When the (001) surface of VPS4 (C2/m) (ending in 2 S over S, from the bulk band edges) is calculated with hybrid DFT (HSE06), the electron affinity is 4.67 eV.

We ran DD-RSH-CAM on V_Te in Hg3MgTe4 (P-43m) (remark: further charges may be stable) and found that its transition level above valence band (+2/0) is 0.68 eV and its transition level below conduction band (+2/0) is 0.33 eV.

When the S_P–O_P center in gallium phosphide is calculated with hybrid DFT (HSE06) (remark: the host may rearrange around O_P–S_P(0)), the net spin moment (charge 0) is 0 μB.

When the (111) surface of Fe3Ge (Fm-3m) (outermost layer a half layer of Fe, subsurface Fe and Fe) is calculated with DFT (r2SCAN), the work function is 4.16 eV.

When KIO4 (I41/a) is calculated with r2SCAN with HSE06 band edges (remark: only lower bounds), the p type limit above valence band is 2.36 eV.

When the (11-20) surface of Ga2Mg3S6 (R3) (outermost layer Ga2S3, subsurface S and, on the other side, outermost layer MgS2, subsurface 2 Mg) is calculated with DFT (r2SCAN), the mean surface energy is 0.51 J/m², the filled surface states above valence top is 0.34 eV and the mean tensile surface stress averaged over directions is 0.3 N/m.

We ran r2SCAN+rVV10 on the (100) surface of AgKSe (P4/nmm) (outermost layer AgKSe, subsurface AgKSe) and found that its surface energy is 0.52 J/m².

When the (101) surface of Zr2Ag (I4/mmm) (ending in Ag over Zr and, on the other side, ending in Zr over Zr) is calculated with DFT (r2SCAN), the mean surface energy is 1.86 J/m² and the mean tensile surface stress averaged over directions is 2.0 N/m.

We ran hybrid DFT (HSE06) on Co interstitial migration in silicon carbide (P63mc) (4H, charge state +1, unpaired electrons: 2) and found that its migration barrier (within the (0 0 1) plane) is 2.21 eV.

We ran r2SCAN with HSE06 band edges on V_O in GaSr2BaO4F (I4/mcm) (remark: further charges may be stable) and found that its unpaired electrons (charge +2) is 0.00, its unpaired electrons (charge +1) is 1 and its unpaired electrons (charge 0) is 0.00.

When the B_Ge–Al_Ge center in germanium is calculated with hybrid DFT (HSE06), the net spin moment (charge -2) is 0 μB.

When the (101) surface of Pt2BaS3 (P41212) (outermost layer a half layer of Pt, subsurface Ba, from the bulk band edges) is calculated with DFT (r2SCAN), the ionization potential is 3.96 eV.